Simulation summary

crystal & symmetry & functional & result \\
\hline
Mg3PtN & Pm-3m & r²SCAN & N(E$_{F}$) with SOC 0.32 per eV per atom; E$_{coh}$ with spin-orbit coupling 3.72 eV per atom \\
Cu$_{2}$AgAu$_{9}$ & P4/mmm & r²SCAN & N(E$_{F}$) with SOC 0.28 per eV per atom \\
Ag$_{14}$InBi & P4/mmm & r²SCAN & N(E$_{F}$) with SOC 0.30 per eV per atom \\
Ba$_{2}$Ir$_{3}$ZnSn$_{4}$ & P$\bar{4}$m2 & r²SCAN & N(E$_{F}$) with SOC 0.68 per eV per atom \\
Eu$_{2}$O$_{2}$Te & I4/mmm & r²SCAN & N(E$_{F}$) with SOC 1.12 per eV per atom \\
Hf$_{2}$TiNi$_{4}$As$_{4}$ & Pm & r²SCAN & N(E$_{F}$) with SOC 0.16 per eV per atom \\
KHf$_{4}$CN$_{4}$ & R$\bar{3}$m & r²SCAN & N(E$_{F}$) with SOC 0.09 per eV per atom; E$_{coh}$ with spin-orbit coupling 6.76 eV per atom \\
Ca$_{2}$TaNbN$_{4}$ & P2/m & r²SCAN & N(E$_{F}$) with SOC 0.35 per eV per atom; E$_{coh}$ with spin-orbit coupling 6.05 eV per atom \\
Eu2RhIrSn4 & Amm2 & r²SCAN & N(E$_{F}$) with SOC 0.77 per eV per atom \\
La$_{10}$Ga$_{3}$Bi$_{3}$ & P$\bar{6}$2m & r²SCAN & N(E$_{F}$) with SOC 0.87 per eV per atom \\
CaPt$_{3}$Si$_{2}$ & C2/m & r²SCAN & N(E$_{F}$) with SOC 0.31 per eV per atom; E$_{coh}$ with spin-orbit coupling 5.39 eV per atom \\
La$_{2}$TaPt$_{4}$Ge$_{3}$ & P$\bar{4}$m2 & r²SCAN & N(E$_{F}$) with SOC 0.71 per eV per atom \\
Sr$_{4}$AuBi$_{2}$Sb$_{2}$ & C2/m & r2SCAN+rVV10 & N(E$_{F}$) with SOC 0.11 per eV per atom \\
Ba$_{2}$Pt$_{7}$In$_{12}$ & P$\bar{6}$ & r²SCAN & N(E$_{F}$) with SOC 0.36 per eV per atom \\
Sc$_{2}$TaPd$_{9}$ & P4/mmm & r²SCAN & N(E$_{F}$) with SOC 0.15 per eV per atom \\
Ta$_{3}$Se$_{4}$ & C2/m & r²SCAN & N(E$_{F}$) with SOC 0.43 per eV per atom \\
ScPdPtGa & F$\bar{4}$3m & r²SCAN & N(E$_{F}$) with SOC 0.45 per eV per atom \\
Zr$_{2}$Ir$_{6}$B & P4/mmm & r²SCAN & N(E$_{F}$) with SOC 0.38 per eV per atom; E$_{coh}$ with spin-orbit coupling 6.96 eV per atom \\
Mg8RhSn2 & Immm & r²SCAN & N(E$_{F}$) with SOC 0.32 per eV per atom \\
USc2Cs3S6 & C2/m & r2SCAN+rVV10 & N(E$_{F}$) with SOC 0.18 per eV per atom \\
CuMn$_{2}$Te$_{4}$ & Fd$\bar{3}$m & r2SCAN+rVV10 & N(E$_{F}$) with SOC 0.39 per eV per atom \\
UIrSi3 & I4mm & r²SCAN & N(E$_{F}$) with SOC 0.44 per eV per atom \\
TaBe$_{3}$ & R$\bar{3}$m & r²SCAN & N(E$_{F}$) with SOC 0.26 per eV per atom; E$_{coh}$ with spin-orbit coupling 4.99 eV per atom \\
Ac$_{4}$CoCl$_{5}$ & Immm & r2SCAN+rVV10 & N(E$_{F}$) with SOC 0.27 per eV per atom \\